## Zn2SiO5 (Imm2)
r2SCAN results
hole effective mass along a: 3.9 mₑ
hole effective mass along [010]: 20 mₑ
m_h* along c: 45 mₑ

## FeSn2Te2F2 (P-4m2)
r2SCAN results
basal-plane hole effective mass: 2.4 mₑ
m_h* along c: 6.0 mₑ